Calculations on a surface Mo atom (bonded to O and 10 Mo, and to Cl of the adsorbate; 1.1 Å below the adsorbate-free surface's top heavy atom; one of 2 alike) beside reacted SiH2Cl2 (split into ClH2Si (on O) and Cl (on Mo)) on Mo(110) slab with a p(2×1) array of O adatoms in threefold-coordinated hollows (½ monolayer) (θ = 0.89 nm⁻²) with r2SCAN ΔSCF on r2SCAN+rVV10 geometries (remark: its lab check passed, but had no case like this; other products may be lower) yield a binding energy of the Mo 3d5/2 photoemission line (zero at the Fermi level, calibrated using one measured line) of 228.10 eV, a ΔBE(Mo 3d5/2) vs. the substrate peak of 0.21 eV, an initial-state part of BE(Mo 3d5/2) − BE(substrate Mo 3d5/2) of 0.35 eV and a final-state contribution to the Mo 3d5/2 core-level shift relative to the substrate peak of -0.14 eV.